Computed values

At the DFT (PBEsol) level, a neutral germanium-site vacancy (4-fold site) in Ge₄SnSiN₈ [R3m, no. 160] (supercell size: 28 atoms) shows a net spin moment of the cell of 4 μB and a largest spin moment on one atom of 0.605 μB.